{"compound": "tantalum(IV) carbide", "space_group": "Fm-3m, #225", "system": "N randomly substituted for C, 24% of C sites, equivalent to 12.0 per 100 total lattice sites", "method": "PBEsol", "shortest N–N distance [Å]": 3.05, "d_min(N–C) [Å]": 3.07, "d_min(N–Ta) [Å]": 2.17, "shortest C–C distance [Å]": 3.10, "d_min(C–Ta) [Å]": 2.12, "shortest Ta–Ta distance [Å]": 2.98}
{"compound": "tantalum(III) nitride", "space_group": "P-6m2, #187", "system": "N lattice sites left vacant at random, 24% of N sites, equivalent to 11.8 per 100 total lattice sites", "method": "PBEsol", "shortest N–N distance [Å]": 2.81, "d_min(N–Ta) [Å]": 2.12, "shortest Ta–Ta distance [Å]": 2.51}